Task: estimate the r²SCAN+SOC result for the (010) facet of orthorhombic CuHgSI in Pna21 (8.3-Å-thick slab).
Answer: ionization potential 5.34 eV

Task: estimate the r2SCAN meta-GGA result for the (11-20) facet of trigonal Hf10Ga6N in P-31m (7.9-Å-thick slab).
Answer: density of states N(E) averaged over approximately EF ± 0.2 eV 0.817 states/eV per atom

Task: estimate the DFT (PBEsol) result for the (110) facet of orthorhombic Au4Ag3 in Immm (11.7-Å-thick slab).
Answer: surface energy σ 1.02 J m-2

Task: estimate the MACE-MPA-0 (machine-learned potential) result for a neutral missing O atom (next to 1 Hf and 1 Sc) in trigonal Ba3ScHf2O9 in P-3m1 (vs. pure elements, 30 atoms/cell).
Answer: E_f 1.22 eV

Task: estimate the DFT (PBEsol) result for PdPtNi3GeSi3 in Pm.
Answer: computed energy gap 0.00 eV

Task: estimate the HSE06 hybrid DFT result for the (10-10) facet of rhombohedral AcOH in R-3m (4.8-Å-thick slab).
Answer: ionization potential 4.27 eV

Q: What does vdW-DF3-opt1 give for monoclinic WSb2S in C2/m (remark: doubtful: it includes the strain energy of another functional's geometry)?
A: The heat of formation is -0.31 eV atom⁻¹.

Q: What does r²SCAN+SOC give for a neutral missing Ga atom (site 6 of 6) in triclinic Ga6P2AsSb3 in P1 (vs. pure elements, 24 atoms/cell) (remark: doubtful: it includes the strain energy of another functional's geometry)?
A: The E_f is 2.49 eV.